{"compound": "reaction Ir(EtCp)(chd)* → Ir(chd)* + (EtCp)* on Ir(211)", "system": "chd: 1,3-cyclohexadiene", "method": "harmonic transition-state theory on r2SCAN+rVV10//rev-vdW-DF2", "remark": "the same calculation in rev-vdW-DF2 missed its lab check on barriers; an adsorbate's ring lies on the surface, and has nearly left its metal", "base-10 logarithm of the forward reaction rate constant in s⁻¹ at 200 °C": 11.9, "base-10 logarithm of the forward reaction rate constant in s⁻¹ at 300 °C": 12.1, "base-10 logarithm of the forward reaction rate constant in s⁻¹ at 400 °C": 12.3}
{"compound": "(CH3)2NNH2* → CH3N(CH2)NH2* + H* on Ru(0001) with 3.1 Me-amd per nm²", "system": "1.59 nm² cell, Me-amd: N,N'-dimethylacetamidinate", "method": "harmonic transition-state theory on optB88-vdW//rev-vdW-DF2", "remark": "the same calculation in rev-vdW-DF2 missed its lab check on clean surfaces' barriers; may be too fast, as any rise to the separated fragments isn't counted", "base-10 logarithm of the forward reaction rate constant in s⁻¹ at 200 °C": 6.8, "base-10 logarithm of the forward reaction rate constant in s⁻¹ at 300 °C": 7.8, "base-10 logarithm of the forward reaction rate constant in s⁻¹ at 400 °C": 8.5}
{"compound": "the reaction Rh(CH2CHCH2)* → Rh* + CH2CHCH2* on Rh(100)", "method": "harmonic transition-state theory on r2SCAN+rVV10//rev-vdW-DF2", "remark": "the same calculation in rev-vdW-DF2 missed its lab check on barriers; an earlier saddle may be higher", "base-10 logarithm of the forward reaction rate constant in s⁻¹ at 200 °C": 11.0, "base-10 logarithm of the forward reaction rate constant in s⁻¹ at 300 °C": 11.3, "base-10 logarithm of the forward reaction rate constant in s⁻¹ at 400 °C": 11.5, "log10 of the backward rate constant in site⁻¹ s⁻¹ at 300 °C and unit coverages": 10.0}
{"compound": "elementary step H2O* → OH* + H* on I-covered Mo(110) with 6.2 preadsorbed I atoms per nm²", "system": "A = 1.12 nm²", "method": "harmonic transition-state theory on rev-vdW-DF2", "remark": "this method missed its lab check on clean surfaces' barriers", "base-10 logarithm of the forward reaction rate constant in s⁻¹ at 200 °C": 7.7, "base-10 logarithm of the forward reaction rate constant in s⁻¹ at 300 °C": 8.5, "base-10 logarithm of the forward reaction rate constant in s⁻¹ at 400 °C": 9.1, "log10 of the backward rate constant in site⁻¹ s⁻¹ at 300 °C and unit coverages": -1.1}